Simulation summary

According to DFT-r2SCAN, orthorhombic MnNiSi (space group Pnma) (remark: metallic, and in good metals electrons carry most of the heat) has a Wiedemann–Franz estimate of the electron thermal conductivity in PBEsol at room temperature of 27 W m⁻¹ K⁻¹, a Pugh's ratio B/G of 1.76, a longitudinal wave speed cL of 6.47 km/s, a transverse sound velocity of 3.68 km/s, a mean sound velocity vm of 4.09 km/s, a Debye characteristic temperature of 532 K and a κph,min of 1.5 W m⁻¹ K⁻¹.